First-principles data

Compound, Space group, Case, Functional, Remark, Result
amorphous Ga-Zn-O with Ga:Zn = 2:1, -, "O atom (of a hydroxyl; neighbours Ga at 1.87 Å (which has 4 O), Zn at 2.06 Å (4 O), Ga at 2.32 Å (6 O); H at 0.979 Å; 0.98 Å from the defect) at an O vacancy holding two H (charge +2; as one H on metal and a hydroxyl; the missing O was bonded to 2 Ga and 1 Zn; nearest metals Ga at 1.7 Å, Zn at 2.0 Å, Ga at 2.5 Å, Zn at 2.9 Å and Ga at 3.1 Å)", HSE06 on r²SCAN geometries, such values missed their lab check; a learned potential made the glass; includes a lasting rearrangement of the glass, C_Q(¹⁷O) -5.75 MHz; quadrupole asymmetry parameter η 0.42
NH₂-terminated α-cristobalite SiO₂(101) at 4.9 NH₂ nm⁻², -, "etch step (*O)3SiF + HF(g) + HF(g) → (*O)2SiF2 + *OH + HF(g) (HF breaking the Si-O back bond, with a second HF as the proton's relay), 1.63 nm² cell", HSE06-D3(BJ)//r²SCAN+rVV10, "not checked against measurements; the surface is metastable, as it has a lower form", combined adsorption energy E_ads of both molecules in the pre-reaction complex (negative if favourable) -1.25 eV; E(separated products) − E(separated reactants) 0.31 eV; overall reaction energy at the best site identified (reactants and products both separated) -0.37 eV; ΔE (separated reactants → adsorbed products) -0.25 eV
gallium(III) nitride, "P6₃mc, #186", "vacant N site at the perfect screw dislocation of basal type, Burgers vector 1/3⟨11-20⟩, line along ⟨11-20⟩, core structure: shuffle set, in the middle of a six-membered ring, one defect per 12.7 Å of line", r2SCAN, not checked against measurements, (+1/-1) transition level above the bulk valence band maximum for the defect at the dislocation core 1.94 eV
4H-SiC, P63mc, "vanadium (V, which isn't a vacancy) on Si's site next to interstitial F, 4H polytype, charge 0, on the Si site with 4 C at 1.89 to 1.90 Å, atom: F with 2 Si at 1.88 Å, 1 V at 1.90 Å and 6 C at 2.26 to 2.31 Å, part of the defect", PBEsol ΔSCF on r²SCAN geometries, "such values missed their lab check, which had only other elements", F 1s core-level binding energy shift relative to substitutional F on the C site in charge state +1 -2.16 eV